Simulation summary

BaTa5O8 in No. 83
functional: r2SCAN meta-GGA
lattice constant a: 6.612 Å
lattice constant c: 4.107 Å

RhCo4 in No. 187, ruthenium substituting for rhodium, 16.7% Ru
functional: r2SCAN meta-GGA
lattice constant a: 2.556 Å
lattice constant c: 20.32 Å
mean distance from the doped site to its 12 nearest neighbours: 2.577 Å
change in volume per atom: -0.068 %

Ta2AlO6 in P42/mnm
functional: r2SCAN meta-GGA
lattice constant a: 4.632 Å
lattice constant c: 8.968 Å
density: 8.367 g/cm³
mean distance to the nearest neighbour: 1.924 Å
shortest distance between two atoms: 1.876 Å

HfSnGe2O8 in No. 12, sulfur substituting for oxygen (next to 1 Ge, 1 Hf and 1 Sn), 1 in 24
functional: HSE06 hybrid DFT
lattice constant a: 9.217 Å
lattice constant b: 6.217 Å
lattice constant c: 4.682 Å
mean distance from the doped site to its 3 nearest neighbours: 2.332 Å
change in volume per atom: 3.704 %